Simulation summary

LiAgPb2Br6 in R3; r²SCAN+rVV10; electron density of states mass: 6.6 m_e; effective density of conduction states at 300 K: 4.3e+20 per cm³; distance to the next conduction band: 0.07 eV; hole mass: 4.6 m_e; hole density of states mass: 13 m_e; effective density of valence states at 300 K: 1.1e+21 per cm³
K2NpI4Cl2 in C2/m; r²SCAN+rVV10; electron density of states mass: 9.7 m_e; effective density of conduction states at 300 K: 7.6e+20 per cm³; distance to the next conduction band of its spin: 0.01 eV; hole mass: 2.4 m_e; hole density of states mass: 2.7 m_e; effective density of valence states at 300 K: 1.1e+20 per cm³
(H3O)Br·2H2O in P1; r²SCAN+rVV10; electron density of states mass: 0.43 m_e; effective density of conduction states at 300 K: 7e+18 per cm³; distance to the next conduction band: 2.27 eV; hole mass: 5.2 m_e; hole density of states mass: 7.2 m_e; effective density of valence states at 300 K: 4.9e+20 per cm³
KEuGe2O6 in C2/c; r2SCAN; electron density of states mass: 11 m_e; effective density of conduction states at 300 K: 9.2e+20 per cm³; distance to the next conduction band of its spin: 0.00 eV; distance to the conduction bottom of the other spin: 3.37 eV; hole mass: 29 m_e; hole density of states mass: 9.0 m_e
TlDyP2Se6 in P2_1; r²SCAN+rVV10; electron density of states mass: 1.5 m_e; effective density of conduction states at 300 K: 4.6e+19 per cm³; distance to the next conduction band: 0.33 eV; hole mass: 1.1 m_e; hole density of states mass: 1.2 m_e; effective density of valence states at 300 K: 3.2e+19 per cm³
Bi3O2(PO4)2 in P-1; r2SCAN; electron density of states mass: 6.4 m_e; effective density of conduction states at 300 K: 4.1e+20 per cm³; distance to the next conduction band of its spin: 0.01 eV; hole mass: 13 m_e; hole density of states mass: 12 m_e; effective density of valence states at 300 K: 1.1e+21 per cm³
RuW2Se4 in P-1; r2SCAN; electron density of states mass: 1.9 m_e; effective density of conduction states at 300 K: 6.7e+19 per cm³; distance to the next conduction band: 0.34 eV; hole mass: 0.93 m_e; hole density of states mass: 1.5 m_e; effective density of valence states at 300 K: 4.5e+19 per cm³
C4H10O in P1; r²SCAN+rVV10; electron density of states mass: 4.0 m_e; effective density of conduction states at 300 K: 2e+20 per cm³; distance to the next conduction band: 0.29 eV; hole mass: 14 m_e; hole density of states mass: 17 m_e; effective density of valence states at 300 K: 1.8e+21 per cm³
Cs3KAu2Sb2 in Pm; r²SCAN+rVV10; electron density of states mass: 0.54 m_e; effective density of conduction states at 300 K: 1e+19 per cm³; distance to the next conduction band: 0.43 eV; hole mass: 1.9 m_e; hole density of states mass: 1.9 m_e; effective density of valence states at 300 K: 6.7e+19 per cm³
LiFeW2O8 in C2/c; r²SCAN+U; electron density of states mass: 20 m_e; effective density of conduction states at 300 K: 2.2e+21 per cm³; distance to the next conduction band of its spin: 0.00 eV; hole mass: 4.3 m_e; hole density of states mass: 7.6 m_e; effective density of valence states at 300 K: 5.3e+20 per cm³
CrCmO3 in Pnma; r²SCAN+U; electron density of states mass: 4.3 m_e; effective density of conduction states at 300 K: 2.2e+20 per cm³; distance to the next conduction band of its spin: 0.00 eV; hole mass: 6.6 m_e; hole density of states mass: 10 m_e; effective density of valence states at 300 K: 8.3e+20 per cm³
Bi3SBr7 in P3m1; r²SCAN+rVV10; electron density of states mass: 0.82 m_e; effective density of conduction states at 300 K: 1.9e+19 per cm³; distance to the next conduction band: 0.49 eV; hole mass: 3.1 m_e; hole density of states mass: 11 m_e; effective density of valence states at 300 K: 8.6e+20 per cm³
Ra2UZrO6 in Fm-3m; r²SCAN+U; electron density of states mass: 3.9 m_e; effective density of conduction states at 300 K: 1.9e+20 per cm³; distance to the next conduction band of its spin: 0.00 eV; hole mass: 5.4 m_e; hole density of states mass: 5.2 m_e; effective density of valence states at 300 K: 2.9e+20 per cm³
Tl5LaS4 in C2/m; r²SCAN+rVV10; electron density of states mass: 1.1 m_e; effective density of conduction states at 300 K: 2.7e+19 per cm³; distance to the next conduction band: 0.95 eV; hole mass: 0.38 m_e; hole density of states mass: 0.49 m_e; effective density of valence states at 300 K: 8.5e+18 per cm³
AgAlTeSe in Cc; r²SCAN+rVV10; electron density of states mass: 0.15 m_e; effective density of conduction states at 300 K: 1.5e+18 per cm³; distance to the next conduction band: 0.65 eV; hole mass: 0.59 m_e; hole density of states mass: 0.67 m_e; effective density of valence states at 300 K: 1.4e+19 per cm³
Cu2Mn(AsO4)2 in P-1; r²SCAN+U; electron density of states mass: 4.6 m_e; effective density of conduction states at 300 K: 2.5e+20 per cm³; distance to the next conduction band of its spin: 0.00 eV; hole mass: 3.7 m_e; hole density of states mass: 6.2 m_e; effective density of valence states at 300 K: 3.9e+20 per cm³
NiU2O6 in P321; r²SCAN+U; electron density of states mass: 16 m_e; effective density of conduction states at 300 K: 1.6e+21 per cm³; distance to the next conduction band of its spin: 0.00 eV; distance to the conduction bottom of the other spin: 0.01 eV; hole density of states mass: 22 m_e; effective density of valence states at 300 K: 2.7e+21 per cm³
RbAg3Cd(CN)6 in P312; r2SCAN; electron density of states mass: 0.82 m_e; effective density of conduction states at 300 K: 1.8e+19 per cm³; distance to the next conduction band: 1.13 eV; hole mass: 2.0 m_e; hole density of states mass: 3.0 m_e; effective density of valence states at 300 K: 1.3e+20 per cm³
Cs3NbCl7 in P4/mbm; r²SCAN+rVV10; electron density of states mass: 1.9 m_e; effective density of conduction states at 300 K: 6.8e+19 per cm³; distance to the next conduction band of its spin: 0.00 eV; distance to the conduction bottom of the other spin: 0.45 eV; hole mass: 18 m_e; hole density of states mass: 8.8 m_e
Sr2LuPaO6 in P21/c; r2SCAN; electron density of states mass: 17 m_e; effective density of conduction states at 300 K: 1.8e+21 per cm³; distance to the next conduction band: 0.00 eV; hole mass: 1.5 m_e; hole density of states mass: 4.3 m_e; effective density of valence states at 300 K: 2.3e+20 per cm³
BaP4O11 in P21/c; r2SCAN; electron density of states mass: 0.60 m_e; effective density of conduction states at 300 K: 1.2e+19 per cm³; distance to the next conduction band: 0.10 eV; hole density of states mass: 21 m_e; effective density of valence states at 300 K: 2.5e+21 per cm³; distance to the next valence band: 0.00 eV
CsAcNb2O7 in P4/mmm; r2SCAN; electron density of states mass: 1.5 m_e; effective density of conduction states at 300 K: 4.8e+19 per cm³; distance to the next conduction band: 0.02 eV; hole mass: 2.6 m_e; hole density of states mass: 5.2 m_e; effective density of valence states at 300 K: 3e+20 per cm³
C12H7ClFN3 in P-1; r²SCAN+rVV10; electron density of states mass: 8.7 m_e; effective density of conduction states at 300 K: 6.4e+20 per cm³; distance to the next conduction band: 0.11 eV; hole mass: 30 m_e; hole density of states mass: 12 m_e; effective density of valence states at 300 K: 1.1e+21 per cm³
K2BiSbS4 in P2/m; r²SCAN+rVV10; electron density of states mass: 0.43 m_e; effective density of conduction states at 300 K: 7.1e+18 per cm³; distance to the next conduction band: 1.13 eV; hole mass: 1.8 m_e; hole density of states mass: 9.4 m_e; effective density of valence states at 300 K: 7.2e+20 per cm³
NaSrSb in P-62m; r²SCAN+rVV10; electron density of states mass: 0.41 m_e; effective density of conduction states at 300 K: 6.5e+18 per cm³; distance to the next conduction band: 0.33 eV; hole mass: 0.52 m_e; hole density of states mass: 0.70 m_e; effective density of valence states at 300 K: 1.5e+19 per cm³
CuGaTeS in Cc; r2SCAN; electron density of states mass: 0.13 m_e; effective density of conduction states at 300 K: 1.2e+18 per cm³; distance to the next conduction band: 0.94 eV; hole mass: 0.50 m_e; hole density of states mass: 0.62 m_e; effective density of valence states at 300 K: 1.2e+19 per cm³
Ca3FeAlHf2SiO12 in I-42d; r²SCAN+U; electron density of states mass: 20 m_e; effective density of conduction states at 300 K: 2.3e+21 per cm³; distance to the next conduction band of its spin: 0.00 eV; hole mass: 8.0 m_e; hole density of states mass: 6.6 m_e; effective density of valence states at 300 K: 4.2e+20 per cm³
CuTi2(PO4)3 in R-3c; r2SCAN; electron density of states mass: 8.8 m_e; effective density of conduction states at 300 K: 6.5e+20 per cm³; distance to the next conduction band: 0.00 eV; hole mass: 23 m_e; hole density of states mass: 20 m_e; effective density of valence states at 300 K: 2.3e+21 per cm³
RbLi(BH4)2 in Cmc2_1; r2SCAN; electron density of states mass: 0.68 m_e; effective density of conduction states at 300 K: 1.4e+19 per cm³; distance to the next conduction band: 0.97 eV; hole mass: 8.9 m_e; hole density of states mass: 15 m_e; effective density of valence states at 300 K: 1.4e+21 per cm³
YAcW2N6 in C2/c; r2SCAN; electron density of states mass: 3.9 m_e; effective density of conduction states at 300 K: 1.9e+20 per cm³; distance to the next conduction band: 0.00 eV; hole mass: 1.4 m_e; hole density of states mass: 1.5 m_e; effective density of valence states at 300 K: 4.5e+19 per cm³
TiMoTe3F in P3m1; r²SCAN+rVV10; electron density of states mass: 3.0 m_e; effective density of conduction states at 300 K: 1.3e+20 per cm³; distance to the next conduction band of its spin: 0.59 eV; distance to the conduction bottom of the other spin: 0.13 eV; hole mass: 1.3 m_e; hole density of states mass: 2.0 m_e
C20H13ClS in P-1; r²SCAN+rVV10; electron density of states mass: 2.8 m_e; effective density of conduction states at 300 K: 1.2e+20 per cm³; distance to the next conduction band: 0.02 eV; hole mass: 2.4 m_e; hole density of states mass: 3.0 m_e; effective density of valence states at 300 K: 1.3e+20 per cm³